Computed values

| formula | symmetry | case | method | result | measured |
|---|---|---|---|---|---|
| Nb2Zr | Fmmm | - | hybrid DFT (HSE06) | density of states within about 0.4 eV of the Fermi level 1.061 states/eV per atom; highest zone-centre vibration of the computed cell 219.1 cm⁻¹ | - |
| mercury sulfide (HgS) | P6_3mc | - | HISS+SOC | calculated band gap 0.8 eV | HgS (cinnabar (alpha), P3121): band gap 2.1 eV (direct) |
| AlHf2C | R3m | in the Hf2GaC lattice | HSE03 | calculated band gap 0.0 eV | - |
| AlGaZn2 | C2/m | external pressure of 8 GPa | DFT (PBEsol) | volume 14 Å³/atom | - |
| MgZnSe2 | R-3m | +2% biaxial strain in the (0001) plane | DFT (r2SCAN) | energy relative to the unstrained cell 7.172 meV/atom; mean in-plane stress, positive in tension 2.919 GPa | - |
| Nb3SeTe8 | C2/m | shear strain of +3.38% between the [100] and [010] directions | TM | density of states within about 0.4 eV of the Fermi level 0.675 states/eV per atom | - |
| CuAuLu2Ge2 | P3m1 | - | AM05 | volume 18 Å³/atom | - |
| BiAuRbCs | Ama2 | in the CsKAuBi lattice | DFT (r2SCAN) | mean distance to the nearest neighbour 3.168 Å; mean distance from the Rb site to its 2 nearest neighbours 3.530 Å | - |
| CsRbInGaO4 | I-4 | - | MACE-MPA-0 (machine-learned potential) | elastic constant C44 20.79 GPa; highest zone-centre vibration of the computed cell 686.5 cm⁻¹; energy of mixing from CsRbGa2O4 and CsRbIn2O4 in the I-4 structure 4.939 meV/atom; Poisson's ratio (Hill average) 0.347; longitudinal speed of sound in a polycrystal 3.841 km/s; transverse speed of sound in a polycrystal 1.857 km/s | - |
| Ga4As3Sb | I-42m | - | hybrid DFT (HSE06) | volume 24 Å³/atom | - |
| aluminum arsenate (AlAsO4) | I-4 | under biaxial strain of +3% in the (001) plane, other dimensions fixed | DFT (r2SCAN) | energy relative to the unstrained cell 2.935 meV/atom; mean in-plane stress, positive in tension 1.273 GPa | - |
| Al9CuRh2 | P-3m1 | - | DFT-LDA | volume 14 Å³/atom | - |
| MgLa2TiO6 | C2/m | +2.4% uniaxial strain along [001] | DFT (r2SCAN) | lattice constant a 9.650 Å; lattice constant b 5.509 Å; lattice constant c 5.727 Å; density 6.028 g/cm³; mean distance to the nearest neighbour 2.061 Å; shortest distance from Ti to its first shell of neighbours 1.958 Å | - |
| GaScYN3 | P3m1 | +1% [1-100] uniaxial strain | DFT (r2SCAN) | energy relative to the unstrained cell 0.583 meV/atom; uniaxial stress, positive in tension 1.546 GPa | - |
| Al6Ir2CoNb3 | Cmmm | - | DFT (PBEsol) | transverse speed of sound in a polycrystal 3.332 km/s; elastic Debye temperature 452.9 K | - |
| Ti3WSi4 | Pmm2 | - | DFT (PBEsol) | density of states within about 0.2 eV of the Fermi level 0.496 states/eV per atom; shear modulus (Hill average) 63.92 GPa; Young's modulus (Hill average) 169.7 GPa; Poisson's ratio (Hill average) 0.328; longitudinal speed of sound in a polycrystal 6.290 km/s; transverse speed of sound in a polycrystal 3.185 km/s | - |